DFT results

rock-salt ScAs (Fm-3m), r2SCAN structure by GGA-PBEsol → resistivity–mean free path product, constant-λ approximation 39.9 ×10⁻¹⁶ Ω m²
orthorhombic Sr2Pd intermetallic (Pnma), relaxed using the r2SCAN functional, b the shortest axis and c the longest by LAK → ρλ along the a axis at constant λ 42.0 ×10⁻¹⁶ Ω m², b-axis ρ₀λ figure of merit in the constant-mean-free-path approximation 50.2 ×10⁻¹⁶ Ω m², resistivity–mean free path product for transport along c, constant-λ approximation 35.2 ×10⁻¹⁶ Ω m², constant-mean-free-path ρλ (harmonic mean over the three principal axes) 41.6 ×10⁻¹⁶ Ω m²
tetragonal La2H5 (lanthanum hydride) (I4_1/amd), r2SCAN-relaxed structure by r2SCAN + spin-orbit coupling → ρλ along the a axis at constant λ 51.2 ×10⁻¹⁶ Ω m², resistivity–mean free path product for transport along c, constant-λ approximation 27.5 ×10⁻¹⁶ Ω m², constant-mean-free-path ρλ (harmonic mean over the three principal axes) 39.8 ×10⁻¹⁶ Ω m²
hexagonal HfOsP (hafnium osmium phosphide) (P-62m), r2SCAN-relaxed structure by LAK → ρλ along the a axis at constant λ 30.0 ×10⁻¹⁶ Ω m², resistivity–mean free path product for transport along c, constant-λ approximation 8.57 ×10⁻¹⁶ Ω m², constant-mean-free-path ρλ (harmonic mean over the three principal axes) 16.4 ×10⁻¹⁶ Ω m²
La3Os (Pnma), r2SCAN structure, axes c < a < b by LAK → ρλ along the a axis at constant λ 36.3 ×10⁻¹⁶ Ω m², b-axis ρ₀λ figure of merit in the constant-mean-free-path approximation 28.5 ×10⁻¹⁶ Ω m², resistivity–mean free path product for transport along c, constant-λ approximation 43.8 ×10⁻¹⁶ Ω m², constant-mean-free-path ρλ (harmonic mean over the three principal axes) 35.1 ×10⁻¹⁶ Ω m²
orthorhombic NbNiB (niobium nickel boride) (Cmcm), relaxed using the r2SCAN functional, c the shortest axis and b the longest by r2SCAN meta-GGA → ρλ along the a axis at constant λ 11.8 ×10⁻¹⁶ Ω m², b-axis ρ₀λ figure of merit in the constant-mean-free-path approximation 30.6 ×10⁻¹⁶ Ω m², resistivity–mean free path product for transport along c, constant-λ approximation 14.4 ×10⁻¹⁶ Ω m², constant-mean-free-path ρλ (harmonic mean over the three principal axes) 16.0 ×10⁻¹⁶ Ω m²
orthorhombic LuRuB4 (lutetium ruthenium boride) (Pbam), relaxed using the r2SCAN functional, c the shortest axis and b the longest by LAK → ρλ along the a axis at constant λ 27.4 ×10⁻¹⁶ Ω m², b-axis ρ₀λ figure of merit in the constant-mean-free-path approximation 31.6 ×10⁻¹⁶ Ω m², resistivity–mean free path product for transport along c, constant-λ approximation 35.8 ×10⁻¹⁶ Ω m², constant-mean-free-path ρλ (harmonic mean over the three principal axes) 31.3 ×10⁻¹⁶ Ω m²
orthorhombic Zr2Ni3Si4 (zirconium nickel silicide) (Cmce), structure optimized with r2SCAN, axes chosen so that b > c > a by HSE06 hybrid DFT → ρλ along the a axis at constant λ 15.0 ×10⁻¹⁶ Ω m², b-axis ρ₀λ figure of merit in the constant-mean-free-path approximation 39.5 ×10⁻¹⁶ Ω m², resistivity–mean free path product for transport along c, constant-λ approximation 18.5 ×10⁻¹⁶ Ω m², constant-mean-free-path ρλ (harmonic mean over the three principal axes) 20.5 ×10⁻¹⁶ Ω m²
tetragonal Pd4S (tetrapalladium sulfide) (P-42_1c), r2SCAN-relaxed structure by HSE06 hybrid DFT → ρλ along the a axis at constant λ 16.2 ×10⁻¹⁶ Ω m², resistivity–mean free path product for transport along c, constant-λ approximation 33.6 ×10⁻¹⁶ Ω m², constant-mean-free-path ρλ (harmonic mean over the three principal axes) 19.6 ×10⁻¹⁶ Ω m²
orthorhombic Re2P (rhenium phosphide) (Pnma), relaxed using the r2SCAN functional, b the shortest axis and c the longest by LAK → ρλ along the a axis at constant λ 17.6 ×10⁻¹⁶ Ω m², b-axis ρ₀λ figure of merit in the constant-mean-free-path approximation 12.5 ×10⁻¹⁶ Ω m², resistivity–mean free path product for transport along c, constant-λ approximation 11.2 ×10⁻¹⁶ Ω m², constant-mean-free-path ρλ (harmonic mean over the three principal axes) 13.3 ×10⁻¹⁶ Ω m²
ScIrGe (Pnma), r2SCAN structure, axes b < a < c by GGA-PBEsol → ρλ along the a axis at constant λ 53.2 ×10⁻¹⁶ Ω m², b-axis ρ₀λ figure of merit in the constant-mean-free-path approximation 35.6 ×10⁻¹⁶ Ω m², resistivity–mean free path product for transport along c, constant-λ approximation 37.6 ×10⁻¹⁶ Ω m², constant-mean-free-path ρλ (harmonic mean over the three principal axes) 40.8 ×10⁻¹⁶ Ω m²
orthorhombic NbPd2 intermetallic (Immm), r2SCAN-optimized geometry with lattice parameters a < b < c by r2SCAN meta-GGA → ρλ along the a axis at constant λ 6.08 ×10⁻¹⁶ Ω m², b-axis ρ₀λ figure of merit in the constant-mean-free-path approximation 8.04 ×10⁻¹⁶ Ω m², resistivity–mean free path product for transport along c, constant-λ approximation 15.4 ×10⁻¹⁶ Ω m², constant-mean-free-path ρλ (harmonic mean over the three principal axes) 8.48 ×10⁻¹⁶ Ω m²